Calculated properties

- ZrSSe (P63mc, #186): LDA+SOC me* 0.64 mₑ
- nickel(III) sulfide (R-3m, #166), under 4.5 GPa pressure: r2SCAN+rVV10 lattice constant a 3.334 Å, c 43.97 Å, density 5.028 g/cm^3, mean nearest-neighbour (NN) spacing 2.197 Å
- Hg2MgTe3 (I4/mmm): PBEsol density of states within about 0.2 eV of the Fermi energy 0.378 states/eV per atom, G_Hill 22.45 GPa, Young's modulus E in the Hill approximation 59.15 GPa, C11 91.59 GPa, C12 53.88 GPa, C13 31.02 GPa
- Pt3Co7Fe2 (Cm, #8): r2SCAN (remark: doubtful: it relaxed to a cell whose proportions differ from the given one's by over 8%) heat of formation -0.12 eV per atom
- Ag2Ni5 (I4/mmm): EAM (force field) (remark: without LO-TO splitting) highest-frequency Γ mode without LO–TO splitting 281 cm⁻¹
- Sc4HfTaCo6 (I4/mmm): AM05 (remark: doubtful: it includes the strain energy of another functional's geometry) heat of formation -0.31 eV per atom
- ilmenite-type zinc metasilicate (R-3, #148), uniaxially strained by +3.6% along [0001]: SOGGA me* 0.33 mₑ
- Y2C3N6 (C2/m): HSE06 average volume per atom 12.7 Å³/atom